r²SCAN molecular dynamics run on initially bare Si(100), with buckled dimers (p(2×2)), then modified (added F: 13.5 per nm²), recoil ejection of SiF3 from the surface, kick along the outward normal to the group SiF3 as a whole, which has 1 Si-Si bond to the surface and whose Si lies 1.24 Å below the highest atom, 1.18 nm² cell at 0 K, one trajectory after a recoil of 4.865 eV finished: net potential-energy increase ΔEp after 16.03 fs = 0.65 eV, net potential-energy increase ΔEp after 35.89 fs = 1.61 eV, net potential-energy increase ΔEp after 55.22 fs = 2.42 eV, net potential-energy increase ΔEp after 84.64 fs = 3.39 eV, net potential-energy increase ΔEp after 130.41 fs = 3.78 eV, net potential-energy increase ΔEp after 195.79 fs = 3.73 eV
rev-vdW-DF2 run on atomic H adsorbed on Si-terminated C49-TiSi2(021) (axes a < c < b) finished: net atoms-in-molecules (AIM) charge of the adsorbate = -0.62 e, adsorbate-induced work function change, one adsorbate per 1.36 nm² = -0.07 eV, wavenumber of the stiffest harmonic adsorbate mode = 1723 1/cm
HSE06 on r²SCAN geometries run on a-InGaZnO (In:Ga:Zn = 5:1:3), O atom (bonded to 2 In, 1 Ga and 1 Zn; 2.69 Å from the defect) at an O vacancy holding one H (charge -1; as H on metal; the missing O was bonded to 1 Ga and 2 Zn; nearest metals In at 1.6 Å, In at 1.8 Å, Zn at 1.9 Å, Zn at 3.5 Å and In at 3.6 Å) (remark: such values missed their lab check; a learned potential made the glass; it may ionize in a larger cell; metals trap two of the electrons, and in HSE06 such forms are almost never as stable as charge +1) finished: oxygen-17 quadrupolar coupling C_Q = -3.41 MHz
r²SCAN on r²SCAN+rVV10 geometries run on vacuum-separated HfO2 (010) slab containing 6 cation layers and constructed from the monoclinic structure (space group P21/c), 2 × (O → NH) per face per cell, cell area 26 Å² (remark: not checked against measurements) finished: surface formation energy (mean of both faces, relative to the crystal and free NH3 and H2O at 0 K) = 2.88 J/m^2, formation energy relative to bulk monoclinic P21/c and gas-phase NH3 and H2O at 0 K = 788.7 meV per cation, ΔE per O → NH substitution vs. the bare slab (NH3 in, H2O out, negative if favorable) = 1.080 eV